## diamond-cubic Ge (Fd-3m), interstitial Pt, neutral
DFT (r2SCAN) results
smallest eigenvalue of the on-site force-constant matrix of Pt: 1.8 eV/Å²
Pt self-force constant in the principal direction of intermediate stiffness: 7.1 eV/Å²
on-site spring constant k_max of platinum in the direction of greatest stiffness: 7.1 eV/Å²